Simulation summary

crystal & symmetry & system & functional & remark & highest phonon wavenumber at q = 0 (without LO–TO splitting) [1/cm] \\
\hline
In2Ga2BAs5 & I-4m2 & +3% uniaxial strain along [110] & r2SCAN & without LO-TO splitting & 533 \\